Simulation summary

At the DFT (PBEsol) level, Y2O2ClBr (P4mm) shows a frequency of the lowest Γ-point optical mode (negative values denote imaginary frequencies) of 81.83 cm^-1, an average high-frequency dielectric constant of 4.364, a directionally averaged long-wavelength refractive index of 2.089 and a Δn (ne − no) of -0.109.

According to HSE06 hybrid DFT, Hf4SnPN2 (P-6m2) has an elastic stiffness constant C33 of 317.1 GPa, an elastic stiffness constant C44 of 127.6 GPa, a Poisson's ratio from the Hill-averaged bulk and shear moduli of 0.256, a polycrystalline longitudinal sound velocity of 5.162 km s⁻¹, a S-wave velocity of the polycrystalline material of 2.955 km s⁻¹ and a θD^el of 391.0 K.

According to LAK, VW2NbSi8 (P4/mmm) has a formation energy from the elements of -0.26 eV/atom.

According to DFT (PBEsol), Ca2PtO4 (Cmmm) has a formation energy from the elements of -2.09 eV/atom.

At the DFT (PBEsol) level, RbK2P (Fm-3m) shows a formation energy from the elements of -0.18 eV/atom.

At the MS0 level, WRu3Si2 (P4/mmm) shows a density of states N(E) averaged over approximately EF ± 0.4 eV of 0.378 states/eV per atom.

According to DFT-LDA, ZrSn3O8 (I-42m) (remark: doubtful: it includes the strain energy of another functional's geometry) has a ΔH_mix relative to ZrO2 (P42/nmc) and SnO2 (P42/nmc) of -5.131 meV atom⁻¹.

According to vdW-DF-C09, Ca3AlO (Pm-3m) has a formation energy from the elements of -1.48 eV/atom.

According to revPBE0, Bi2AlGaO6 (Cm) has a V/N of 12.9 Å3/atom.

According to DFT-LDA, Zn6Te5S (Cm) (remark: doubtful: it includes the strain energy of another functional's geometry) has a ΔH_mix relative to ZnTe (R-3m) and ZnS (R-3m) of 12.86 meV atom⁻¹.

At the HSE06 hybrid DFT level, ditantalum pentoxide (Cmmm) (+0.8% biaxial strain in the (010) plane) shows a calculated band gap of 3.57 eV. Experimentally, Ta2O5 (phase not stated) has a band gap of 4.0 eV (n-type).

At the DFT (PBEsol) level, Y2IrSi (Amm2) (+2% uniaxial strain along [001], other dimensions held) shows a frequency of the lowest Γ-point optical mode (negative values denote imaginary frequencies) of 91.92 cm^-1.

At the LDA+SOC level, KIF2 (P6_3/mmc) (+3% biaxial strain in the (10-10) plane) shows an E(ε) − E(0) of 4.445 meV atom⁻¹ and a ⟨σ∥⟩ (tension positive) of 0.991 GPa.

At the r2SCAN+D3(BJ)-ATM level, InAl3PAs3 (Pmm2) (-2% uniaxial strain along [010]) shows a frequency of the lowest Γ-point optical mode (negative values denote imaginary frequencies) of 59.95 cm^-1, an average high-frequency dielectric constant of 8.626 and a directionally averaged long-wavelength refractive index of 2.937.

At the HSE06 hybrid DFT level, GeSiO4 (Cmmm) shows a calculated direct band gap of 5.317 eV.

At the DFT-LDA level, TaGaOCl4 (C2) (remark: doubtful: it includes the strain energy of another functional's geometry) shows a formation energy from the elements of -1.68 eV/atom.

According to HSE06 hybrid DFT, AuSn2Sb (R-3m) (+3% biaxial strain in the (0001) plane, other dimensions held) has a frequency of the lowest Γ-point optical mode (negative values denote imaginary frequencies) of 48.50 cm^-1.

According to HSE06 hybrid DFT, Ga5PN3Sb (Imm2) has a density of states N(E) averaged over approximately EF ± 0.2 eV of 0.118 states/eV per atom.

At the RPA@r2SCAN level, Li2ScO2F (P-3m1) shows a formation energy from the elements of -3.18 eV/atom.

At the HSE06 hybrid DFT level, InGa6P7 (R3m) (at 6 GPa) shows a calculated direct band gap of 2.155 eV.

According to optB86b-vdW, Na2AcLuSe4 (P2/m) has a calculated direct band gap of 2.020 eV.

According to DFT (PBEsol), BeZnPb2As4 (I-42m) has an elastic stiffness constant C33 of 80.37 GPa, an elastic stiffness constant C44 of 39.56 GPa, a Poisson's ratio from the Hill-averaged bulk and shear moduli of 0.283, a polycrystalline longitudinal sound velocity of 3.816 km s⁻¹, a S-wave velocity of the polycrystalline material of 2.099 km s⁻¹ and a θD^el of 239.3 K.

According to r2SCAN+SOC, ZrV2C (Cmcm) has a formation energy from the elements of -0.39 eV/atom.

At the MS-PBEl level, Ga3AlSbP3 (Pm) shows a formation energy from the elements of -0.35 eV/atom.